Computed values

Compound & Case & Functional & Remark & Overall ΔE per removed atom [eV] \\
\hline
ZrF$_{4}$ in the amorphous phase & reaction Zr* + 4 F* + H2(g) → Zr vacancy + ZrHF3(g) + HF(g) at a top Zr atom (originally bonded to 6 F), 1.39 nm² cell & rev-vdW-DF2//r²SCAN+rVV10 & r2SCAN+rVV10 missed its lab check on which materials etch; one site of one small amorphous model & 4.59 \\
fluorinated m-ZrO$_{2}$($\bar{1}$11) with 18.0 F/nm² & reaction Zr* + 4 F* + 2 Ga(NMe2)3(g) → Zr vacancy + ZrF2(NMe2)2(g) + 2 GaF(NMe2)2(g) at a top Zr atom (originally bonded to 6 F; already out on the surface, 6.4 Å from its lattice site), in a rebuilt form of the surface, 1.33 nm² cell & ωB97M-V//r²SCAN+rVV10 & r2SCAN+rVV10 missed its lab check on which materials etch; the surface has many rebuilt forms, and lower ones may exist; the surface is metastable, as it has a lower form & 3.48 \\